First-principles data

With r²SCAN, we obtain for Ca2InIO6 in R3 (remark: without LO-TO splitting) a maximum zone-center phonon frequency (no LO-TO splitting) of 674 cm^-1.

With EAM (force field), we obtain for Ni2CuAl in P4/mmm (remark: doubtful: it relaxed to a cell whose proportions differ from the given one's by over 8%; without LO-TO splitting) a maximum zone-center phonon frequency (no LO-TO splitting) of 319 cm^-1.

Calculations on CaLa2Te3 in P-3m1 ([0001]–[1-100] shear strain: +5.4%) with HSE03 (remark: without LO-TO splitting) yield a maximum zone-center phonon frequency (no LO-TO splitting) of 200 cm^-1.

Calculations on Cd2Zr2Zn in I4/mmm with GGA-PBEsol (remark: without LO-TO splitting) yield a maximum zone-center phonon frequency (no LO-TO splitting) of 188 cm^-1.